With HSE06 + spin-orbit coupling, we obtain for electrons in Cu2MoO4 [Fddd] a Seebeck coefficient at 600 K and a carrier concentration of 1e+18 cm⁻³ of -776 μV/K, a Seebeck coefficient at 600 K and a carrier concentration of 1e+19 cm⁻³ of -577 μV/K, a Seebeck coefficient at 600 K and a carrier concentration of 1e+20 cm⁻³ of -380 μV/K and a Seebeck coefficient at 600 K and a carrier concentration of 1e+21 cm⁻³ of -187 μV/K.
Calculations on positive charge carriers (holes) in CdZnSe2 [I-42d, #122] with r2SCAN + spin-orbit coupling yield a Seebeck coefficient at 900 K and a carrier concentration of 1e+18 cm⁻³ of 676 μV/K, a Seebeck coefficient at 900 K and a carrier concentration of 1e+19 cm⁻³ of 479 μV/K, a Seebeck coefficient at 900 K and a carrier concentration of 1e+20 cm⁻³ of 287 μV/K and a Seebeck coefficient at 900 K and a carrier concentration of 1e+21 cm⁻³ of 133 μV/K.